First-principles data

Al2Te2Se [Imm2]; r2SCAN meta-GGA; ΔE for the lowest-energy site swap of two unlike atoms: 4.62 eV
zinc-blende GaSb, elements: metals; r2SCAN meta-GGA; ΔE for the lowest-energy site swap of two unlike atoms: 1.39 eV
Pt2Rh [I4/mmm]; r2SCAN meta-GGA; ΔE for the lowest-energy site swap of two unlike atoms: 0.11 eV
ScAl2 [Cmmm], elements: metals; r2SCAN meta-GGA; ΔE for the lowest-energy site swap of two unlike atoms: 1.61 eV
wurtz-stannite CdCu2SiS4; r2SCAN+rVV10; ΔE for the lowest-energy site swap of two unlike atoms: 0.43 eV
Ni13Mg2Ca3 [R-3m]; r2SCAN meta-GGA; ΔE for the lowest-energy site swap of two unlike atoms: 0.11 eV
CdLuCsTe3 [Cmcm]; r2SCAN+rVV10; ΔE for the lowest-energy site swap of two unlike atoms: 1.40 eV
NiCo14 [P42/mnm]; r2SCAN meta-GGA; ΔE for the lowest-energy site swap of two unlike atoms: -0.08 eV
Os2Ho5Te2 [Cmce]; r2SCAN meta-GGA; ΔE for the lowest-energy site swap of two unlike atoms: 2.17 eV
Cu3Sc3Sb4 [I-43d], elements: metals; r2SCAN meta-GGA (remark: another defect is cheaper); ΔE for the lowest-energy site swap of two unlike atoms: 3.60 eV
AlCoSc [Cmcm], elements: metals; r2SCAN meta-GGA; ΔE for the lowest-energy site swap of two unlike atoms: 0.13 eV
CaMg2Bi2 [P-3m1], elements: metals; HSE06 hybrid DFT; ΔE for the lowest-energy site swap of two unlike atoms: 1.31 eV
Mn5B6 [Cmmm]; r2SCAN meta-GGA (remark: another defect is cheaper); ΔE for the lowest-energy site swap of two unlike atoms: 5.54 eV
CuGeAsTe [R3m]; r2SCAN+rVV10; ΔE for the lowest-energy site swap of two unlike atoms: 0.48 eV
CaAl2Si2-type Cd2BaAs2 [P-3m1]; r2SCAN+rVV10; ΔE for the lowest-energy site swap of two unlike atoms: 3.24 eV
Zn5Mn2 [C2/c]; r2SCAN meta-GGA; ΔE for the lowest-energy site swap of two unlike atoms: 0.03 eV